Computed values

[GFN1-xTB (tight binding)] C5 Ge2 Si5 in P3m1, Sn_Si defect (site 3 of 5), 1 out of 20: near-Fermi-level density of states (DOS, window half-width ≈ 0.4 eV) = 0.122 states/eV per atom
[r2SCAN+SOC] Zr₂InN MAX phase, Cd_In defect, 1 out of 8: near-Fermi-level density of states (DOS, window half-width ≈ 0.4 eV) = 0.390 states/eV per atom